Simulation summary

hydroxylated α-Al₂O₃(0001), with 15.3 bridging OH per nm², reaction O-H* + (O)2GaEt* → (O)3Ga* + C2H6 (later ligand exchange; following O-H* + GaEt3 → O-GaEt2* + C2H6 and then O-H* + O-GaEt2* → (O)2GaEt* + C2H6; the grafted Ga is bonded to two O and one OH of the surface), 1.37 nm² cell by r2SCAN+rVV10 → E_HOMO − E_vac of the slab after the reaction step with any gaseous product removed -5.84 eV, lowest unoccupied energy level of the product slab with respect to vacuum, without any gaseous by-product -0.75 eV, Δμ⊥ per cell after the step vs. the surface before it (positive outward, any gas product removed) -0.03 e Å
(001)-oriented polar orthorhombic Hf₀.₅Zr₀.₅O₂ (space group Pca2_1) between short-circuited (0001)-oriented titanium electrodes, 8 cation planes thick, ordered alloy, hcp Ti strained to fit the film, abrupt single-domain model, polarization counted from cubic fluorite, polarized from bottom to top, with one O moved from the film's outermost layer into the electrode at the bottom interface, one per 79 Å², neutral cell by r2SCAN+rVV10 (remark: this method missed its lab check; the film became distorted at an interface) → energy change on moving that oxygen atom into the electrode 0.20 eV
Al(CH3)2Cl adsorbed on Al/Rh-terminated RhAl(110) precovered with 15.8 Rh per nm², 1.01 nm² cell by r2SCAN+rVV10//rev-vdW-DF2 (remark: the same calculation in rev-vdW-DF2 missed its lab check on clean surfaces; an adsorbed state may be short-lived; it may split as it lands) → binding energy to the surface (negative if bound) -2.83 eV, ΔE_ads relative to the clean surface (positive = weaker adsorption) -0.97 eV
H₂(ads) → 2 H(ads) on Al-terminated Al₃Ta(110), Cl precoverage 8.6 nm⁻², 1.4 nm² cell by rev-vdW-DF2 (remark: this method missed its lab check on clean surfaces' barriers; the layer has a lower arrangement that the search missed; the surface itself rearranges; may include a further rebuilding of the surface; the saddle is mainly another motion than the bond's breaking; it binds differently on the clean surface) → ΔEa,app (covered − clean), with gas-phase reference states -0.22 eV
amorphous In-Zn oxide (In:Zn = 1:3), O atom (bonded to 2 In and 2 Zn; 2.91 Å from the defect) at an O vacancy holding one H (charge +1; as H on metal; the missing O was bonded to 1 In and 3 Zn; nearest metals Zn at 1.7 Å, Zn at 2.2 Å, In at 2.2 Å, Zn at 2.5 Å and Zn at 3.2 Å) by LAK on r2SCAN geometries (remark: such values missed their lab check; a learned potential made the glass) → NQCC C_Q for ¹⁷O 2.11 MHz
WO₃ glass, reaction W-O + H2O → W-OH + H-O of one molecule with one W-O bond, at one 1.94 Å bond picked as typical, with the attacked W bonded to 6 O, and the leaving O to 2 W at an angle of 121° to the bond, before the molecule comes by r2SCAN+rVV10 (remark: a learned potential made the glass; its cells are open ones, with large voids) → net atomic charge on the attacked W (Bader) 3.04 e, net atomic charge of the leaving O from Bader analysis -1.03 e
V_As defect in the interface region of Al₂O₃ on In₀.₅Ga₀.₅As(110), 9.1 Å into the In0.5Ga0.5As from interface 2, the lower (110) face of In0.5Ga0.5As against Al2O3, at a site bonded to 2 Ga + 2 In by r²SCAN (remark: one site in one model; one charge is only metastable; the same calculation in HSE06 missed its lab check) → Fermi level position above the In₀.₅Ga₀.₅As VBM where the stable charge state changes between +3 and +2 -0.24 eV, Fermi level position above the In₀.₅Ga₀.₅As VBM where the stable charge state changes between +3 and +1 -0.48 eV, Fermi level position above the In₀.₅Ga₀.₅As VBM where the stable charge state changes between +2 and +1 -0.72 eV, Fermi level position above the In₀.₅Ga₀.₅As VBM where the stable charge state changes between +1 and 0 0.54 eV, Fermi level position above the In₀.₅Ga₀.₅As VBM where the stable charge state changes between +1 and -1 0.42 eV, Fermi level position above the In₀.₅Ga₀.₅As VBM where the stable charge state changes between 0 and -1 0.30 eV
GeF₃-NHGe(OH)₃ + OH⁻ reaction in water (Ge–N cleavage, cluster model of an oxidized Ge nitride surface), 3 further explicit waters, etchant at 1 mol/L, associative path by PBE0-D3(BJ)/SMD//B3LYP-D4 (remark: this method missed its lab check; in ωB97M-V/SMD it lies below a neighboring minimum, so is no barrier from that side) → TS2 free energy vs. free reactants (2 H transfers, 25 °C) -46.6 kJ mol⁻¹, Gibbs free energy of TS3 (Ge-O bond formation) relative to the separated reactants at 25 °C -71.2 kJ mol⁻¹
MgZnO₂, Pmc2₁ phase, with 6.25% of Mg replaced by Al (1.3 × 10^21 cm^-3), ordered alloy, periodic array of neutral dopants, at the undoped r2SCAN lattice, no spin-orbit coupling by r²SCAN (remark: not checked against measurements) → Fermi energy measured from the bottom of the conduction band in the dopant-free host with as many added electrons and a uniform neutralizing background 1.101 eV
amorphous SiO₂ (densified), reaction Si-O + NH3 → Si-NH2 + H-O of one molecule with one Si-O bond, mean over 3 typical bonds by r2SCAN+rVV10 (remark: barely checked against measurements; the glass is a bond-switching model; probably about 0.2 eV too low, to judge by coupled cluster on molecules; at some sites the attacked bond doesn't fully break; at some sites a higher saddle may lie on the way; at some sites it includes the molecule's move from another atom, where it may react more easily) → activation energy relative to the molecule's lowest-energy state next to the bond 2.13 eV
the reaction AlI* → Al* + I* on Al/Co-terminated CoAl(110) precovered with 6.6 O per nm², 0.91 nm² cell by RPBE//rev-vdW-DF2 (remark: this method puts whole depositions too far uphill) → ΔE_rxn (species adsorbed separately) 0.66 eV
vacancy-compensated layered hexagonal AlN (buckling fixed at zero, 18.8 cation% Be, 6.25% of N sites vacant), stress-free, one quasi-random Al39Be9N45 cell by r²SCAN (remark: not checked against measurements) → ΔE relative to wurtzite 184.9 meV per formula unit
zinc-blende GaP (F-43m), interstitial As, charge -1, no free-carrier scattering, 1e20 defects/cm³ by r2SCAN + T-matrix and Boltzmann transport (remark: this method missed its lab check on dopants that give free carriers; the defect's scattering is probably a little low) → lattice thermal conductivity κL at room temperature for a boundary mean free path of 20 nm 5.29 W/m·K, lattice thermal conductivity κL at room temperature for a boundary mean free path of 100 nm 9.36 W/m·K, lattice thermal conductivity κL at room temperature for a boundary mean free path of 1000 nm 13.7 W/m·K
bare Ta(110), C atom (in C6H18N3Ti; bonded to 3 H and N; C-N 1.44 Å) of the adsorbed product of the step Ti(NMe2)4 → Ti(NMe2)3* + NMe2*, coverage 0.81 per nm² by r2SCAN ΔSCF on r2SCAN+rVV10 geometries (remark: its lab check passed, but had no case like this; the product may have lower forms; the hole is probably overscreened in this small cell) → binding energy of the C 1s photoemission line (zero at the Fermi level, calibrated using one measured line) 285.63 eV
substitutional C on the Si site near the interface of SiO₂ on the polar faces of 4H-SiC, model 3, 1.7 Å into the amorphous SiO2 from interface 1, the Si face, (0001), of 4H-SiC against SiO2, at a site bonded to 4 O, Fermi level at the VBM of 4H-SiC, against graphite and Si by r²SCAN (remark: one site in one model; not checked against measurements) → E_f (q = 0) 6.30 eV, E_f (q = -1) 9.99 eV, E_f (q = -2) 11.75 eV
five-coordinate site of ScF₃(100), reaction Sc* + DME(g) → Sc(DME)* (DME = 1,2-dimethoxyethane) at a top Sc atom (originally bonded to 5 F), 1.62 nm² cell by HSE06-D3(BJ)//r2SCAN+rVV10 (remark: not checked against measurements; includes a rearrangement of the surface) → energy change on ligand uptake -1.88 eV
monoclinic O₂Zr, defect pair of a carbon-for-oxygen substitution and an yttrium-for-zirconium substitution, charge 0, spin 1/2, on the O site with 3 Zr at a mean 2.09 Å, about C1 symmetry, nucleus: O with 1 C at 1.44 Å and 3 Zr at 2.24 to 2.26 Å, 1.44 Å from the atom with the most spin by r2SCAN on HSE06 geometries (remark: in a test radical the isotropic part was over 25% off the all-electron value) → a_iso(¹⁷O) -20.4 MHz, anisotropic part b of the ¹⁷O hyperfine interaction (A∥ = a_iso + 2b) -11.5 MHz
a-InZnO (In:Zn = 2:1), O atom (bonded to 2 In and 2 Zn; 3.35 Å from the defect) at interstitial H (charge -1; as H on metal; nearest metals In at 1.8 Å, In at 2.0 Å, Zn at 2.9 Å, Zn at 3.1 Å and In at 3.4 Å) by r²SCAN (remark: not checked against measurements; a learned potential made the glass; usually not the lowest form at this charge; without the cell's charged background, about 0.2 eV higher per unit of positive charge; with the core hole its sign may differ) → initial-state O 1s core-level shift (CLS) from the mean O binding energy in the defect-free film 0.21 eV, O 1s binding energy shift without final-state effects, relative to the same atom in the absence of the defect 0.10 eV
bare, unpassivated (1̄11) surface of the monoclinic polymorph of HfO₂, C atom (bonded to 2 O and C, and to O of the surface) of intact adsorbed EtCOOH, coverage 0.76 per nm² by PBEsol ΔSCF on r2SCAN+rVV10 geometries (remark: its lab check passed, but had no case like this; at best metastable, as a reacted form is lower; a bond of the surface opens) → C 1s core-level binding energy (CLBE, from the surface's pre-adsorption vacuum level, aligned to one measured peak) 294.21 eV
gaseous MoH(CH2CHCHCH2)2(NH2) by ωB97X-D3(BJ) → dipole moment 0.40 D
wurtzite AlN, defect pair of a gallium-for-aluminum substitution and a titanium-for-aluminum substitution, charge 0, spin 1/2, about C1 symmetry, nucleus: Al with 4 N at 1.88 to 1.90 Å, 3.0 Å from the atom with the most spin by HSE (remark: the isotropic part lacks core polarization) → aluminum-27 A-tensor principal value closest to zero 8.54 MHz, ²⁷Al principal hyperfine constant Aii (middle in magnitude) 9.12 MHz, aluminum-27 A-tensor principal value with the largest magnitude 10.8 MHz
bare rutile TiO₂(110), ordered monolayer of the thiol C7H8S (R-SH → RS* + H*, R = benzyl, H* on a surface anion), 5.23 molecules per nm², 2 per cell by r2SCAN+rVV10 on rev-vdW-DF2 geometries (remark: this kind of calculation missed its lab check; sensitive to the slab's thickness; such changes were mostly too negative; not every molecule is bonded to the surface; protons moved, so the layer isn't quite the equation's product) → vacuum level shift ΔE_vac on coating, excluding band bending -1.55 eV
gaseous AlMeI2, name: diiodo(methyl)aluminium by binary-encounter-Bethe (BEB) theory on G0W0 levels//ωB97X-D3(BJ) (remark: not checked against measurements) → kiz (Maxwellian, Te = 2 eV) 7.9e-16 m³/s, kiz (Maxwellian, Te = 3 eV) 5.9e-15 m³/s, kiz (Maxwellian, Te = 5 eV) 3.4e-14 m³/s, kiz (Maxwellian, Te = 10 eV) 1.5e-13 m³/s
β-Ga₂O₃ (C2/m), iron-for-gallium substitution, charge -1, spin 2, on the Ga site with 6 O at a mean 2.00 Å, about Cs symmetry, nucleus: O with 2 Ga at 1.80 to 1.89 Å and 1 Fe at 2.08 Å, 2.08 Å from the atom with the most spin, mean of 2 alike by PBEsol on HSE06 geometries → a_iso(¹⁷O) -11.7 MHz, anisotropic part b of the ¹⁷O hyperfine interaction (A∥ = a_iso + 2b) -2.12 MHz, electric quadrupole interaction constant eQV_zz/h of O-17 -4.09 MHz, net unpaired spin inside the atomic Voronoi polyhedron 0.080 electrons
Li on Ti's site in amorphous Ti35Al15N50, mean over sites by r²SCAN (remark: not checked against measurements; a learned potential made the glass) → substitutional formation energy referenced to bulk Li and bulk Ti 0.88 eV
dissociation of adsorbed Si₃H₈ to adsorbed SiH₃SiH₂SiH₂ and H on Sc/Si-terminated ScSi(010) (unit cell with c < a < b) by harmonic transition-state theory on rev-vdW-DF2 (remark: this method missed its lab check on barriers; an adsorbate has partly split; it probably has a faster way to split) → log10(k_rev/s⁻¹) at 300 °C, per site at unit coverages 9.2
amorphous In₃GaZn₂O₈ capped with amorphous HfO₂, O atom (bonded to 1 Al at 1.88 Å, 1 Zn at 1.94 Å and 1 In at 2.11 Å; bonded to the added Al; 1.3 Å into the amorphous In3GaZn2O8 from the interface) at Al on In's site with added H (charge +1; 0.6 Å into the amorphous In3GaZn2O8 from the interface) in a stack by PBEsol ΔSCF on HSE06 geometries (remark: atoms' shifts narrowly missed their lab check; one small model of the interface) → defect-induced shift in the O 1s binding energy of the same atom -0.19 eV, initial-state part of the defect-induced O 1s BE shift (same atom, with vs. without the defect) -0.48 eV, core-hole screening contribution to the O 1s shift with respect to the same atom in the absence of the defect 0.29 eV
ordered Ga₀.₇₅Al₀.₂₅P (P4̄3m), chlorine-for-phosphorus substitution, an ordered alloy by r²SCAN (remark: this charge state isn't settled) → closest chlorine–aluminum distance, charge state +2 2.43 Å, Cl displacement from the ideal lattice site, charge state +2 0.09 Å, closest chlorine–aluminum distance, charge state +1 2.32 Å, Cl displacement from the ideal lattice site, charge state +1 0.44 Å, closest chlorine–aluminum distance, charge state 0 2.24 Å, Cl displacement from the ideal lattice site, charge state 0 0.95 Å
a single Ti adatom on monolayer WSe2 under 1.5% of biaxial tension by transition-state theory on HSE06//r2SCAN+rVV10 with r2SCAN+rVV10's prefactor (remark: the same calculation in r2SCAN+rVV10 missed its lab check on barriers) → rate constant k_hop(25 °C) per path, easiest direction 3.9e+08 s⁻¹, rate constant k_hop(100 °C) per path, easiest direction 3.4e+09 s⁻¹, rate constant k_hop(250 °C) per path, easiest direction 3.9e+10 s⁻¹, rate constant k_hop(400 °C) per path, easiest direction 1.5e+11 s⁻¹
Ir (Fm-3m), kink in the B step (close-packed, with a triangular microfacet) on the (111) surface, unreconstructed, from the vicinal (17 19 9) surface with kinks 12.2 Å apart and terraces 7.8 Å wide by r2SCAN+rVV10 on rescaled PBEsol geometries (remark: this method missed its lab check; not converged with the slab's thickness or the k-mesh) → E_kink 357 meV, average distance between independent, thermally generated kinks as estimated at 25 °C 150000 nm, average distance between independent, thermally generated kinks as estimated at 200 °C 860 nm, average distance between independent, thermally generated kinks as estimated at 400 °C 64 nm
attack by H₂O₂, with retention of its O–O bond, that ruptures the Ge–O bond of a Ge(SiH₃)₃-OH cluster representing SiGe in aqueous medium, 3 further explicit waters, etchant at 1 mol/L, direct path with no adduct by r2SCAN-D4/SMD//B3LYP-D4 (remark: this method missed its lab check) → effective activation Gibbs energy at 25 °C (maximum rise above the lowest preceding minimum, reactants included) 82.7 kJ mol⁻¹, log10 of the per-bond transition state theory rate in s⁻¹ at 25 °C in 1 M etchant -1.7
SiBr₃CH₃/HfSi(210) (Si termination, lattice parameters b < c < a) by r2SCAN+rVV10//rev-vdW-DF2 (remark: the same calculation in rev-vdW-DF2 missed its lab check on binding energies) → G_ads (harmonic), 10 Pa, 200 °C 0.38 eV, G_ads (harmonic), 10 Pa, 300 °C 0.63 eV, G_ads (harmonic), 10 Pa, 400 °C 0.89 eV